Calculated properties

crystal  system  theory  remark  result
bare Cu(111) surface  ordered monolayer of the thiol C7H8S (R-SH → RS* + ½ H2, R = benzyl)  BEEF-vdW on rev-vdW-DF2 geometries  not checked against measurements; without the metal adatoms that real thiolates bind; a small difference, which magnifies errors  differential reaction energy per molecule from 3.64 to 4.55 molecules/nm² (negative = favorable) -1.4 eV; differential reaction energy per molecule from 4.55 to 5.21 molecules/nm² (negative = favorable) 2.8 eV
gaseous SOF3  name: trifluorooxosulfur  binary-encounter-Bethe (BEB) theory on Hartree-Fock orbitals with an ωB97M-V threshold  not checked against measurements  electron-impact ionisation rate coefficient for Maxwellian electrons at kT = 2 eV 1.8e-17 m³/s; electron-impact ionisation rate coefficient for Maxwellian electrons at kT = 3 eV 2.4e-16 m³/s; electron-impact ionisation rate coefficient for Maxwellian electrons at kT = 5 eV 2.6e-15 m³/s; electron-impact ionisation rate coefficient for Maxwellian electrons at kT = 10 eV 2.2e-14 m³/s
dried amorphous SiO2 surface exposing strained Si sites (free OH density 1.4 nm⁻²)  full inhibitor layer of aniline (bound by aniline → C6H6N* + H*, opening a bond of the surface), 1.45 nm² surface unit cell, packing density 1.4 molecules/nm²  HSE06-D3(BJ)//r2SCAN+rVV10  r2SCAN+rVV10 missed its lab check on layers' densities and losses; one more molecule would fit; one patch of a glass that a learned potential made; sensitive to the site; the layer with a gap isn't in its best packing; the slab has a lower form  ΔE_rxn for re-adsorbing the most weakly bound molecule -3.19 eV
formation of 2 carbon adatoms from surface-bound C2 on the tungsten (110) face  -  rev-vdW-DF2  not checked against measurements  ΔE_rxn (species adsorbed separately) 0.17 eV
gas-phase dissociative ionization e⁻ + Rh(C5Me5)(cod) → Rh(cod)⁺ + C5Me5 + 2 e⁻  cod: 1,5-cyclooctadiene  B2GP-PLYP-D3(BJ)//ωB97X-D3(BJ)  not checked against measurements  reaction threshold energy from thermochemistry at 0 K 10.40 eV
amorphous InZnO_x (In/Zn = 1/2)  O atom (bonded to 1 In and 3 Zn at 1.92 to 2.18 Å), quenched sample no. 1, free of defects  HSE06 on r2SCAN geometries  such values missed their lab check; a learned potential made the glass  ¹⁷O quadrupolar coupling constant C_Q -2.77 MHz
amorphous InGaO_x (In/Ga = 2/1)  In atom (with a share of the trapped electrons; neighbours O at 2.07, 2.18, 2.27 and 2.62 Å; nearest metal In at 2.78 Å; 2.53 Å from the defect) at interstitial H (charge -1; as a hydroxyl; nearest metals Ga at 2.4 Å, In at 2.5 Å, Ga at 2.6 Å, In at 2.6 Å and In at 2.7 Å)  HSE06 ΔSCF on r2SCAN geometries  not checked against measurements; a learned potential made the glass; metals trap two of the electrons, and in HSE06 such forms are almost never as stable as charge +1; without the cell's charged background, about 0.2 eV higher per unit of positive charge  ΔE_B(In 3d) with respect to the pristine-film In average -0.38 eV
amorphous HfO2 with 6.7 OH per nm²  reaction O-H* + hexyne → O-(hexyne·H)* (hexyne = 3-hexyne), 1.19 nm² cell  HSE06-D3(BJ)//r2SCAN+rVV10  not checked against measurements; one patch of a glass that a learned potential made  reaction energy before product desorption, relative to the separated reactants -2.05 eV